* rhombohedral AlB2N3 (R-3c): HSEsol computed minimum direct band gap 4.051 eV
* trigonal Sc2AlN3 (P-3m1): PBEsol computed minimum direct band gap 1.681 eV
* CSiO4 (F-43m): PBE0@PBE computed minimum direct band gap 8.354 eV
* tetragonal InPb2TaO6 (P4/mmm), at 12 GPa: PBE0@PBE computed minimum direct band gap 4.296 eV
* ZnIn2Se4 (I-4), +2% biaxial strain in the (001) plane: HSE06+D3(BJ) computed minimum direct band gap 1.951 eV [observed: unstrained ZnIn2Se4 (thiogallate, I-4): smallest direct gap = 1.82 eV (300 K, optical)]
* orthorhombic TiF2Br2 (Cmmm), +1.6% biaxial strain in the (010) plane, other dimensions held: optB88-vdW computed minimum direct band gap 0.613 eV
* SrCaTi2O6 (P4/mmm), at 8 GPa: PBEsol+D3(BJ)-ATM computed minimum direct band gap 2.235 eV
* tetragonal In2GaAs3 (I-4m2), on the lattice of In2GaP3: LDA (remark: doubtful: the gap is so narrow that the bands may be crossed or inverted) computed minimum direct band gap 0.077 eV